Computed values

At the r2SCAN+rVV10 shifted to the HSE06 gap level, AlOF (space group Pmmn, orthorhombic) shows a refractive index along the a axis at 589 nm of 1.55, an index of refraction along b at a wavelength of 589 nm of 1.54 and a real part of the refractive index for E ∥ c at 589 nm of 1.52.
According to r2SCAN shifted to the HSE06 gap, CsRbBiF6 (space group P-31c, trigonal) has a n(E ⊥ c) at 589 nm of 1.51 and a real part of the refractive index for E ∥ c at 589 nm of 1.49.
At the r2SCAN+rVV10 shifted to the HSE06 gap level, Rb2AuBi (space group Cmcm) shows a refractive index along the a axis at 589 nm of 3.48, an index of refraction along b at a wavelength of 589 nm of 5.21 and a real part of the refractive index for E ∥ c at 589 nm of 4.73.
According to r2SCAN+rVV10 shifted to the HSE06 gap, Cs2AuTaS4 (space group Fddd, orthorhombic) has a refractive index along the a axis at 589 nm of 2.40, an index of refraction along b at a wavelength of 589 nm of 2.23 and a real part of the refractive index for E ∥ c at 589 nm of 2.20.
At the r2SCAN shifted to the HSE06 gap level, TlAlF4 (space group P4/mmm, tetragonal) shows a n(E ⊥ c) at 589 nm of 1.72 and a real part of the refractive index for E ∥ c at 589 nm of 1.65.
At the r2SCAN+U shifted to the HSE06 gap level, Ca2YWO6 (space group C2/m) shows a refractive index n at 16° from [100] (λ = 589 nm) of 2.16, a 589 nm refractive index along an indicatrix axis inclined at 10° to b of 2.19 and a refractive index (589 nm, 48° from c) of 2.22.
According to r2SCAN+rVV10 shifted to the HSE06 gap, YIn2GaBr6 (space group R3, rhombohedral) has a n(E ⊥ c) at 589 nm of 2.25 and a real part of the refractive index for E ∥ c at 589 nm of 2.17.
According to r2SCAN+U shifted to the HSE06 gap, FeScF6 (space group R-3, rhombohedral) has a n(E ⊥ c) at 589 nm of 1.51 and a real part of the refractive index for E ∥ c at 589 nm of 1.52.
At the r2SCAN+rVV10 shifted to the HSE06 gap level, RbMgAlSb2 (space group C2/m, monoclinic) shows a refractive index (589 nm, 54° from c) of 3.33, an index of refraction along b at a wavelength of 589 nm of 3.50 and a refractive index n at 23° from [100] (λ = 589 nm) of 3.66.
At the r2SCAN+U shifted to the HSE06 gap level, MgCr2O(PO4)2 (space group Pnma, orthorhombic) shows a refractive index along the a axis at 589 nm of 1.82, an index of refraction along b at a wavelength of 589 nm of 1.82 and a real part of the refractive index for E ∥ c at 589 nm of 1.77.
At the r2SCAN+rVV10 shifted to the HSE06 gap level, C6H6BiCl4N3 (space group P-1, triclinic) shows a refractive index n at 30° from [100] (λ = 589 nm) of 1.79, a RI at 589 nm (close to the ab-plane normal) of 1.99 and a 589 nm refractive index along an indicatrix axis inclined at 25° to b of 2.08.
According to r2SCAN shifted to the HSE06 gap, Ca3Ta4O12F2 (space group R-3m, rhombohedral) has a n(E ⊥ c) at 589 nm of 2.02 and a real part of the refractive index for E ∥ c at 589 nm of 1.96.
According to r2SCAN+U shifted to the HSE06 gap, NiGa2TeO6 (space group C2/c, monoclinic) has an index of refraction along b at a wavelength of 589 nm of 2.05, a refractive index n at 24° from [100] (λ = 589 nm) of 2.13 and a refractive index (589 nm, 11° from c) of 2.16.
At the r2SCAN shifted to the HSE06 gap level, TlLuBeF6 (space group P2_1/m, monoclinic) shows a refractive index n at 35° from [100] (λ = 589 nm) of 1.66, a refractive index (589 nm, 11° from c) of 1.66 and an index of refraction along b at a wavelength of 589 nm of 1.67.
At the r2SCAN+U+rVV10 shifted to the HSE06 gap level, K2InTiBr6 (space group P-1, triclinic) shows a 589 nm refractive index along an indicatrix axis inclined at 18° to b of 2.14, a refractive index n at 20° from [100] (λ = 589 nm) of 2.20 and a refractive index (589 nm, 45° from c) of 2.20.
At the r2SCAN shifted to the HSE06 gap level, BiCuTeO6 (space group P2/c, monoclinic) shows a refractive index at 589 nm nearly parallel to a* of 2.51, a refractive index (589 nm, 4° from c) of 3.12 and an index of refraction along b at a wavelength of 589 nm of 3.22.
At the r2SCAN+U shifted to the HSE06 gap level, InCrVF6 (space group P312) shows a n(E ⊥ c) at 589 nm of 1.77 and a real part of the refractive index for E ∥ c at 589 nm of 1.68.
According to r2SCAN shifted to the HSE06 gap, monoclinic Y2O3 has a refractive index n at 12° from [100] (λ = 589 nm) of 1.95, a refractive index (589 nm, 22° from c) of 1.99 and an index of refraction along b at a wavelength of 589 nm of 1.99. Experiment gives it a refractive index of 1.97 (B, at 589 nm).
At the r2SCAN+U shifted to the HSE06 gap level, Li2NiGaO4 (space group P2/m) shows a refractive index (589 nm, 9° from c) of 2.27, an index of refraction along b at a wavelength of 589 nm of 2.80 and a refractive index at 589 nm nearly parallel to a* of 2.91.
According to r2SCAN shifted to the HSE06 gap, NaNd2OsO6 (space group P2_1/c, monoclinic) has a refractive index (589 nm, 6° from c) of 2.19, a refractive index at 589 nm nearly parallel to a* of 2.23 and an index of refraction along b at a wavelength of 589 nm of 2.24.
At the r2SCAN+rVV10 shifted to the HSE06 gap level, Tl2CdSnTe4 (space group I-42m, tetragonal) shows a n(E ⊥ c) at 589 nm of 3.96 and a real part of the refractive index for E ∥ c at 589 nm of 4.97.
According to r2SCAN+rVV10 shifted to the HSE06 gap, FrNa2Bi (space group Pmmn, orthorhombic) has a refractive index along the a axis at 589 nm of 4.03, an index of refraction along b at a wavelength of 589 nm of 3.60 and a real part of the refractive index for E ∥ c at 589 nm of 3.44.
At the r2SCAN shifted to the HSE06 gap level, Ba3H2As4O14 (space group C2/c, monoclinic) shows a RI at 589 nm (close to the ab-plane normal) of 1.71, an index of refraction along b at a wavelength of 589 nm of 1.71 and a refractive index n at 7° from [100] (λ = 589 nm) of 1.74.
At the r2SCAN+rVV10 shifted to the HSE06 gap level, C10H10AuCl5N2 (space group Ibam, orthorhombic) shows a refractive index along the a axis at 589 nm of 1.88, an index of refraction along b at a wavelength of 589 nm of 2.18 and a real part of the refractive index for E ∥ c at 589 nm of 1.82.
According to r2SCAN shifted to the HSE06 gap, Na2CaZn2S4 (space group C2/m) has a refractive index (589 nm, 19° from c) of 2.12, an index of refraction along b at a wavelength of 589 nm of 2.18 and a refractive index n at 50° from [100] (λ = 589 nm) of 2.20.
At the r2SCAN+rVV10 shifted to the HSE06 gap level, RbK2Sn2Cl7 (space group Imm2) shows a refractive index along the a axis at 589 nm of 2.09, an index of refraction along b at a wavelength of 589 nm of 1.96 and a real part of the refractive index for E ∥ c at 589 nm of 1.82.
At the r2SCAN shifted to the HSE06 gap level, Ba2LaNpO6 (space group P2_1/c, monoclinic) shows a refractive index n at 62° from [100] (λ = 589 nm) of 1.99, an index of refraction along b at a wavelength of 589 nm of 2.00 and a refractive index (589 nm, 27° from c) of 2.01.
At the r2SCAN+U shifted to the HSE06 gap level, Mn2VO4(OH) (space group Pnma) shows a refractive index along the a axis at 589 nm of 2.21, an index of refraction along b at a wavelength of 589 nm of 2.16 and a real part of the refractive index for E ∥ c at 589 nm of 2.21.
At the r2SCAN+rVV10 shifted to the HSE06 gap level, C8H19N2O2PS2 (space group P-1, triclinic) shows a refractive index n at 6° from [100] (λ = 589 nm) of 1.63, a 589 nm refractive index along an indicatrix axis inclined at 35° to b of 1.71 and a refractive index (589 nm, 24° from c) of 1.79.
According to r2SCAN+rVV10 shifted to the HSE06 gap, Ag2NpI8 (space group C2/m, monoclinic) has a 589 nm refractive index along an indicatrix axis inclined at 8° to b of 2.31, a refractive index n at 25° from [100] (λ = 589 nm) of 2.39 and a refractive index (589 nm, 41° from c) of 3.08.
According to r2SCAN+rVV10 shifted to the HSE06 gap, Cs2KGaAs2 (space group Ibam, orthorhombic) has a refractive index along the a axis at 589 nm of 3.19, an index of refraction along b at a wavelength of 589 nm of 3.07 and a real part of the refractive index for E ∥ c at 589 nm of 3.34.
At the r2SCAN shifted to the HSE06 gap level, KGaH3BP2O10 (space group C2/c, monoclinic) shows a refractive index (589 nm, 50° from c) of 1.58, an index of refraction along b at a wavelength of 589 nm of 1.60 and a refractive index n at 24° from [100] (λ = 589 nm) of 1.63.